Computed values

CuMgRbTe2 in I-4m2, #119 was studied in PET-MAD-S 1.6 (machine-learned potential) (remark: without LO-TO splitting), where its highest zone-center phonon frequency equals 285 cm⁻¹.
Within GFN1-xTB (tight binding), ZnPb3Se2Te2 in Cmmm (remark: without LO-TO splitting) is found to have a highest zone-center phonon frequency of 179 cm⁻¹.
Within HSE12s, In3Cu12Fe in P4/mmm, #123 (+3% [100] uniaxial strain) is found to have a density of states within about 0.4 eV of the Fermi level of 0.239 states/eV per atom, a spin polarisation near the Fermi level of -8.56 % and a largest spin moment on one atom of 3.554 μB.
Cr7Ge in Pm-3 was studied in DFT (r2SCAN) (remark: doubtful: two programs disagree under PBEsol), where its extinction coefficient at 589 nm equals 4.835.
GaPt2Mg2 in Immm, #71 was studied in DFT (r2SCAN), where its density of states within about 0.2 eV of the Fermi level equals 0.292 states/eV per atom.
Ta3PdAu2Zn6 in Cmmm was studied in PET-OMat-S (machine-learned potential), where its formation energy equals -0.14 eV per atom.
Within rev-vdW-DF2, GeSb2SeTe3 in Pm, #6 is found to have a lattice constant a of 7.285 Å, a lattice constant b of 4.219 Å, a lattice constant c of 13.85 Å, a density of 6.168 g/cm³, a mean distance to the nearest neighbour of 2.926 Å and a β of the conventional cell of 100.3 °.
Within HSE06+D3(BJ), C4H12F4O2Se2Sn2 in P-1, #2 (P = 2 GPa) is found to have a theoretical smallest direct gap of 4.866 eV and a hole mass (harmonic mean over directions) of 1.787 m_e.